Simulation summary

hexagonal lanthana, Ge at the La position next to Y at the La position, charge 0, spin 1/2, about Cs symmetry, nucleus: La with 7 O at 2.38 to 2.78 Å, 3.93 Å from the atom with the most spin, mean of 2 alike | DD-PBE0 on HSE06 geometries (remark: this charge is never the stable one; the isotropic part lacks core polarization) | A_iso(¹³⁹La) 8.64 MHz | anisotropic HF constant b of ¹³⁹La (defined by A∥ = a + 2b) 1.15 MHz